crystal; system; method; remark; reacting Hf-Cl distance at the transition state [Å]; reacting Cl-W distance at the transition state [Å]
bare W(110); "reaction HfCl4 → HfCl3* + Cl* at a full inhibitor layer of imidazole (bound by imidazole → C3H3N2* + ½ H2; 6.1 per nm²), 1.48 nm² cell"; r2SCAN+rVV10; the inhibitors move aside, over an unknown barrier; 3.37; 2.81